Formula & Symmetry & System & Method & Remark & Result & expt. \\
\hline
Ag1 K1 La2 Te4 & P2/m, monoclinic & - & the study of doping limits (r2SCAN+rVV10, against HSE06's band edges) & - & p-type pinning level E$_{pin}$ − E$_{VBM}$ 0.80 eV; n-type Fermi-level limit below E$_C$ 0.49 eV; lower of the n-type and p-type doping limits 0.49 eV & - \\
H4 O3 Zn3 & Imm2, orthorhombic & - & r²SCAN & - & G-modulus 16 GPa; Young modulus 42 GPa & - \\
Ba1 Ga1 Li1 Mg1 N4 Si1 & I4$_1$/a, tetragonal & - & r2SCAN+rVV10 & - & ρ$_{calc}$ 4.83 g/cc; E$_{hull}$ (compound itself excluded from the hull) 90 meV per atom; crystal binding energy relative to isolated atoms 4.63 eV atom⁻¹ & - \\
Hf2 Li12 Mg3 N18 Zr7 & Cm, monoclinic & - & r²SCAN & - & ρ$_{calc}$ 5.10 g/cc; E$_{hull}$ (compound itself excluded from the hull) 67 meV per atom; crystal binding energy relative to isolated atoms 5.22 eV atom⁻¹ & - \\
NaBa24N8F23 & Cm & - & r2SCANh & - & E$_{form}$ -2.8 eV atom⁻¹ & - \\
K2 O5 Si2 & Pccn, orthorhombic & - & r²SCAN & - & G-modulus 26 GPa; Young modulus 65 GPa & K2 O5 Si2 (amorphous): shear modulus = 18 GPa, Young's modulus = 48.9 GPa \\
Ag2 Br4 Sn1 & I4/mmm, tetragonal & - & r2SCAN+rVV10 & - & G-modulus 12 GPa; Young modulus 31 GPa & - \\
WIr & P2/m & (001) surface & r²SCAN & - & ΔE$_{ads}$ of undissociated H$_2$O at the r²SCAN level -0.38 eV & - \\
Ca3ScAlSiS8 & Pc & - & r²SCAN & - & calculated electronic band gap 3.0 eV & - \\
Bi1 La2 Li1 O6 & P2$_1$/c, monoclinic & - & r²SCAN & - & G-modulus 45.3 GPa; Young modulus 117 GPa & - \\
La2WN3 & Immm & - & r²SCAN & - & average volume per atom 16 A^3/atom & - \\
La1 Se3 Y1 & Cmcm, orthorhombic & - & the study of doping limits (r2SCAN+rVV10, against HSE06's band edges) & - & p-type pinning level E$_{pin}$ − E$_{VBM}$ -0.64 eV; n-type Fermi-level limit below E$_C$ -0.99 eV & - \\
Ac3 Bi1 S3 & Cc, monoclinic & - & r2SCAN+rVV10 & - & G-modulus 27 GPa; Young modulus 71 GPa & - \\
La3IrC4 & C2/m & (111) surface & r2SCAN+rVV10 & - & surface energy per unit area 1.1 J/m^2 & - \\
Ag1 Al2 Na1 O4 & P-3m1, trigonal & put: acceptor, on: anion, density: 19, kelvin: 700, level: hse06-edges & py-sc-fermi, on r2SCAN+rVV10's energies with HSE06's band edges & for the dopant alone & log₁₀ of the hole density p (cm⁻³) at 700 K 15.6; E$_F$ − E$_V$ at 700 K 0.88 eV & - \\
Ge1 Os2 Si2 & Pbcn, orthorhombic & - & GGA-PBEsol & - & K$_0$ 227 GPa & - \\